Computed values

Q: What does r2SCAN+rVV10 give for Al8CoIrPt4 (space group #12) (remark: doubtful: it includes the strain energy of another functional's geometry)?
A: The mixing energy relative to CoPt2Al4 and IrPt2Al4 in the R-3m structure is 3.586 meV atom⁻¹.